W3GeSi5 [Cm] by PBE => V/N 14.1 Å³/atom